Hf6CuTe2 (space group P-62m) by r²SCAN -> ħω_p (intraband, unscreened) 2.41 eV, smallest principal Drude plasma energy ħω_p 1.19 eV, lowest bulk plasmon energy 18.33 eV, total solar absorptance of an opaque surface 44 %, light transmittance τv of a 10 nm layer 25 %, width of the hyperbolic region 0.00 eV